Simulation summary

| Crystal | Case | Method | Remark | Result |
|---|---|---|---|---|
| P-substituted C54-TiSi2(131) (one Ti site, 2.8 Å below the Si/Ti-terminated surface) | axes a < b < c, P relaxes off the site | rev-vdW-DF2 | metastable, as a structure with a displaced host atom lies lower | P height above the topmost atoms of the clean surface -1.62 angstrom; P offset from the lattice site 1.44 angstrom; shortest P–Si distance 2.32 angstrom; shortest P–Ti distance 2.34 angstrom; P Bader charge -1.02 e; largest host-lattice atomic displacement u_max 1.00 angstrom |
| P in place of one Cu atom 3.7 Å below the Cu(110) surface | - | rev-vdW-DF2 | - | P height above the topmost atoms of the clean surface -3.74 angstrom; P offset from the lattice site 0.00 angstrom; shortest P–Cu distance 2.52 angstrom; P Bader charge -0.43 e; largest host-lattice atomic displacement u_max 0.07 angstrom |
| substitutional P at the Nb site 3.3 Å below the Si-terminated NbSi2(10-12) surface | P relaxes off the site | rev-vdW-DF2 | metastable, as a structure with a displaced host atom lies lower | P height above the topmost atoms of the clean surface -3.17 angstrom; P offset from the lattice site 0.94 angstrom; shortest P–Si distance 2.33 angstrom; shortest P–Nb distance 2.68 angstrom; P Bader charge -1.16 e; largest host-lattice atomic displacement u_max 0.50 angstrom |
| P in place of one Ni atom 0.7 Å below the Ni-terminated δ-Ni2Si(100) surface | axes b < a < c | rev-vdW-DF2 | - | P height above the topmost atoms of the clean surface -0.04 angstrom; P offset from the lattice site 0.66 angstrom; shortest P–Si distance 2.36 angstrom; shortest P–Ni distance 2.37 angstrom; P Bader charge -0.64 e; largest host-lattice atomic displacement u_max 0.36 angstrom |
| P in place of one Al atom 2.4 Å below the Al(111) surface | - | rev-vdW-DF2 | - | P height above the topmost atoms of the clean surface -2.51 angstrom; P offset from the lattice site 0.14 angstrom; shortest P–Al distance 2.73 angstrom; P Bader charge -1.57 e; largest host-lattice atomic displacement u_max 0.10 angstrom |
| P in place of one Ti atom 0.4 Å below the Si/Ti-terminated TiSi(210) surface | axes b < c < a | rev-vdW-DF2 | - | P height above the topmost atoms of the clean surface -0.60 angstrom; P offset from the lattice site 0.76 angstrom; shortest P–Si distance 2.33 angstrom; shortest P–Ti distance 2.50 angstrom; P Bader charge -1.00 e; largest host-lattice atomic displacement u_max 0.20 angstrom |
| P_Co in CoAl(110) (Al/Co-terminated, site depth 4.1 Å) | - | rev-vdW-DF2 | - | P height above the topmost atoms of the clean surface -3.79 angstrom; P offset from the lattice site 0.38 angstrom; shortest P–Al distance 2.40 angstrom; shortest P–Co distance 2.53 angstrom; P Bader charge -1.63 e; largest host-lattice atomic displacement u_max 0.32 angstrom |
| P substituting for one W atom at a depth of 3.1 Å in Si-terminated tetragonal WSi2(112) | - | rev-vdW-DF2 | metastable, as a structure with a displaced host atom lies lower | P height above the topmost atoms of the clean surface -3.34 angstrom; P offset from the lattice site 0.69 angstrom; shortest P–Si distance 2.25 angstrom; shortest P–W distance 2.64 angstrom; P Bader charge -1.00 e; largest host-lattice atomic displacement u_max 0.52 angstrom |